Formula	Symmetry	measured	Theory	Result
orthorhombic WYN3	Ima2	-	DFT-r2SCAN	ρ_calc 8.65 g/cm3; cohesion energy 6.44 eV atom⁻¹
Mg2SiS4	Fd-3m	-	r2SCAN+rVV10	ρ_calc 2.61 g/cm3; E_hull (compound itself excluded from the hull) 130 meV per atom; cohesion energy 4.17 eV atom⁻¹
LaPdAs	P63/mmc	-	r2SCAN+rVV10	ρ_calc 8.00 g/cm3; E_hull (compound itself excluded from the hull) -54 meV per atom; cohesion energy 5.31 eV atom⁻¹; N(EF) 0.12 per eV per atom
tetragonal zirconium silicon telluride	P4/nmm	density = 6.309 g/cm³ (tetragonal, X-ray density from lattice parameters)	optB88-vdW	ρ_calc 6.03 g/cm3; N(EF) 0.23 per eV per atom
cubic TaAg3S4	P-43m	-	DFT-r2SCAN	ρ_calc 5.57 g/cm3; E_hull (compound itself excluded from the hull) 27 meV per atom; cohesion energy 4.10 eV atom⁻¹
orthorhombic Zn2Pr4P2O5	Cmce	-	DFT-r2SCAN	ρ_calc 6.20 g/cm3
monoclinic Nb2Ti3Ge3	P21/m	-	DFT-r2SCAN	ρ_calc 7.04 g/cm3; E_hull (compound itself excluded from the hull) 24 meV per atom; cohesion energy 5.47 eV atom⁻¹; N(EF) 0.66 per eV per atom
LaRh2P2	P4/nmm	-	DFT-r2SCAN	ρ_calc 7.97 g/cm3; E_hull (compound itself excluded from the hull) 0 meV per atom; cohesion energy 5.55 eV atom⁻¹; N(EF) 0.50 per eV per atom